B3LYP-D4/C-PCM predicts that the first transition state (TS1) in the aqueous reaction of F⁻ with SiF3-OSi(OH)3 (SiO2 model cluster, Si-O scission) (no further explicit waters, etchant at 1 mol/L, associative path; at this point: Si-F forms) has a d(Si–O) for the bond to the leaving group of 1.577 angstrom, a modulus of the imaginary frequency ωi of 50 cm⁻¹, a Si-F distance (forming bond) of 2.971 angstrom and a ∠(forming bond, bond to LG) of 78 deg.
ωB97X-D3(BJ) gives the gas-phase reaction SiCl(CH3)3 + CH3CH2OH → SiCl(CH3)2(OCH2CH3) + CH4 an interatomic distance R(Si-O) of the newly created bond in the first product of 1.64 angstrom, a Mayer bond order of the new Si-O bond in the first product of 1.20, a Hirshfeld atomic charge of silicon in product 1 of 0.43 e, a length of the new hydrogen–carbon bond in the second reaction product of 1.10 angstrom and a Mayer bond index for the H-C bond formed in the second product of 1.00.
B3LYP-D4/C-PCM predicts that the third transition state in the aqueous cleavage of the Si-O bond of Si(OH)F2-OSi(OH)3 (a cluster model of SiO2) by two HF (3 further explicit waters, etchant at 1 mol/L, its parts already together, associative path; at this point: Si-F forms and H transfer) has a d(Si–O) for the bond to the leaving group of 1.666 angstrom, a modulus of the imaginary frequency ωi of 106 cm⁻¹, a Si-F distance (forming bond) of 2.528 angstrom and a ∠(forming bond, bond to LG) of 81 deg.
B3LYP-D4/C-PCM predicts that the SiO2 model cluster Si(OH)3-OSi(OH)3 at the first transition state of its silicon–oxygen bond cleavage by HF in aqueous medium (no further explicit waters, etchant at 1 mol/L, associative path; at this point: Si-F forms and H transfer) has a d(Si–O) for the bond to the leaving group of 1.609 angstrom, a modulus of the imaginary frequency ωi of 258 cm⁻¹, a Si-F distance (forming bond) of 2.276 angstrom and a ∠(forming bond, bond to LG) of 86 deg.